First-principles data

| Formula | Symmetry | Case | Functional | Remark | Result | experimental value |
|---|---|---|---|---|---|---|
| MoZrS4 | P-6m2 | As substituting for S (next to 3 Mo), 1 in 16 | rev-vdW-DF2 | doubtful: it includes the strain energy of another functional's geometry | energy of substitution 1.59 eV | - |
| monoclinic ordered Ge₀.₃₇₅Si₀.₆₂₅ | C2/c | neutral Ge on the Si site (site 3 of 3), supercell size: 32 atoms | PBE | - | mean radial displacement of the defect's first coordination shell (positive outward) 0.043 Å; largest displacement magnitude among host-lattice atoms 0.045 Å | - |
| Ta2O5 | Pmmn | (010) surface, 6.6 Å film | PBE | - | theoretical bandgap energy 2.03 eV | bulk Ta2O5 (phase not stated): band gap 4.0 eV (approximate) |
| cubic BaSrHfTiO₆ | F4̄3m | - | r2SCAN | - | lattice constant a 8.095 Å | - |
| trigonal Fe₆SnGe₂Si₃ | P3m1 | - | WC | - | electronic DOS in a window of about ±0.4 eV centered on the Fermi energy 0.857 states/eV per atom; spin polarisation near the Fermi level -60.55 %; maximum local spin moment 1.139 Bohr magnetons | - |
| trigonal CdMgSSe | P3m1 | Ag substitutional on Cd, substituted fraction x = 1/9 | rSCAN | doubtful | net μ_spin per cell 1 Bohr magnetons; maximum local spin moment 0.173 Bohr magnetons | - |
| rhombohedral Li₂TaNbO₆ | R3 | - | HSE06@PBE | - | theoretical widest DOS gap near the Fermi level E_F 5.466 eV; theoretical HOMO-LUMO energy gap ΔE_HL 5.466 eV | - |
| orthorhombic W₃GeSi₅(010) surface | Fmm2 | 20.5 Å slab | PBEsol | - | surface energy σ 2.58 J/m^2 | - |